Calculated properties

[r²SCAN] HfNi3P2 (space group C2/m, No. 12): first-neighbor distance r(Ni–P) = 2.13 Å, first-neighbor distance r(Hf–P) = 2.73 Å, first-neighbor distance r(Hf–Ni) = 2.74 Å
[r²SCAN] Y4Ag2AuGa (space group R-3m, No. 166): small-sphere absorption in water over the 400–700 nm range = 20 μm²/μm³, small-sphere absorption in water over the 700–1350 nm range = 9.2 μm²/μm³
[r²SCAN+rVV10] strontium monocarbide (space group C2/m, No. 12): worst-axis ρ_0λ = 108 ×10⁻¹⁶ Ω m²
[r²SCAN] MgRh3In2 (space group P-3m1): spectral width of the hyperbolic regime = 0.00 eV, mean ε2 over 800–2500 nm (interband only, no Drude term) = 25